Simulation summary

Within r2SCAN+rVV10, Si(OEt)4 adsorbed on bare W(110) (coverage 0.88 per nm², reacted: split into SiC6H15O3 (on W) and C2H5O (on W), 1 Si-O bond opened) (remark: this method missed its lab check; other products may be lower) is found to have an E$_{ads}$ for reactive adsorption from the gas phase (negative if exothermic) of -3.04 eV. An O atom (neighbours Ga at 1.91 Å (which has 4 O), Ga at 1.97 Å (4 O), Ga at 2.10 Å (4 O); 1.66 Å from the defect) at an O vacancy (charge +1; the missing O was bonded to 3 Ga; nearest metals Ga at 1.8 Å, Ga at 1.8 Å, Ga at 2.0 Å, Ga at 3.3 Å and Ga at 3.5 Å) in amorphous In-Ga oxide (In:Ga = 1:5) was studied in DFT-r2SCAN (remark: a learned potential made the glass; this form is never the stable one in HSE06), where its s-like net spin within the atom's PAW radius equals 0.011 electrons and its p-projected spin density integrated over the atomic PAW sphere equals 0.048 electrons. An In atom (neighbours O at 2.06, 2.13, 2.13, 2.17 and 2.21 Å; nearest metal Zn at 2.91 Å; 6.48 Å from the defect) at an O vacancy holding one H (charge 0; as H on metal; the missing O was bonded to 1 In, 1 Ga and 1 Zn; nearest metals Zn at 1.9 Å, In at 2.3 Å, Ga at 3.2 Å, In at 3.7 Å and In at 3.8 Å) in reduced-density amorphous InGaZnO$_4$ (ρ = 5.24 g cm⁻³) was studied in LAK on r2SCAN geometries (remark: not checked against measurements; a learned potential made the glass; it may ionize in a larger cell; the isotropic part lacks core polarization; this form is never the stable one in HSE06), where its isotropic hyperfine constant A$_{iso}$ of ¹¹⁵In equals 368 MHz, its weakest principal hyperfine coupling to the indium-115 nucleus equals 367 MHz, its middle eigenvalue of the In-115 hyperfine matrix (ordered by magnitude) equals 367 MHz and its A$_{max}$(¹¹⁵In) (hyperfine principal value of largest magnitude) equals 369 MHz. Within harmonic transition-state theory on RPBE//rev-vdW-DF2, the CH$_3$CHCH$_2$* → CH$_3$CHCH* + H* step on the Si-terminated IrSi(011) slab (axes b < a < c) is found to have a log₁₀ of the forward rate constant k$_f$ (s⁻¹) at 200 °C of 5.9, a log₁₀ of the forward rate constant k$_f$ (s⁻¹) at 300 °C of 7.1, a log₁₀ of the forward rate constant k$_f$ (s⁻¹) at 400 °C of 8.0, a log10 of the backward rate constant in site⁻¹ s⁻¹ at 300 °C and unit coverages of 7.8 and a log10 of the reactive sticking coefficient at 300 °C of -9.2. a pair of neutral Co and Zn atoms in vacuum (lowest electronic state found, relative to the separate atoms) was studied in scalar-relativistic Hartree-Fock (remark: not checked against measurements), where its interaction energy at a separation of 0.25 Å equals 8543.5 eV, its interaction energy at a separation of 0.3 Å equals 5537.4 eV, its interaction energy at a separation of 0.35 Å equals 3798.4 eV, its interaction energy at a separation of 0.4 Å equals 2583.2 eV, its interaction energy at a separation of 0.45 Å equals 1767.4 eV and its interaction energy at a separation of 0.5 Å equals 1241.4 eV. An O atom (neighbours In at 2.03 Å (which has 6 O), In at 2.07 Å (5 O), In at 2.08 Å (5 O)) in a-In–Ga–Zn–O with cation ratio In:Ga:Zn = 4:2:3 (defect-free, quenched sample 1, 1 eV broadening, energy scale calibrated to ZnO's measured peak) was studied in r2SCAN with half a core hole (remark: not checked against measurements; a learned potential made the glass), where its cross section at the 1st of 2 maxima in the O K-edge NEXAFS spectrum equals 1.06 Mb and its O K-edge absorption cross section at the 2nd of 2 peaks equals 0.83 Mb. Within DFT-HSE06, the H$_\text{i}$–V$_\text{O}$ pair in c-indium(III) oxide (net spin 1 μB at charge +2 and 0 μB at charge +1, in a metastable form at charge +2) (remark: one charge is never the lowest (negative U); the pair isn't bound at some charges; one vibration describes it poorly; the host also self-traps holes; such barriers missed their lab check, and real ones can be far lower) is found to have a classical hole capture barrier at charge +1 from the configuration coordinate diagram of 0.34 eV. Within LAK ΔSCF on r2SCAN geometries, an O atom (neighbours Ga at 1.92 Å (which has 5 O), Ga at 1.96 Å (3 O), Ga at 2.03 Å (5 O), Ga at 2.10 Å (5 O); 3.53 Å from the defect) at an O vacancy (charge 0; the missing O was bonded to 3 Ga; nearest metals Ga at 1.2 Å, Ga at 1.9 Å, Ga at 2.5 Å, Ga at 3.3 Å and Ga at 3.4 Å) in glassy Ga$_2$O$_3$ (remark: not checked against measurements; a learned potential made the glass; includes a lasting rearrangement of the glass) is found to have a ΔBE(O 1s) relative to the O mean in the defect-free film of -0.04 eV.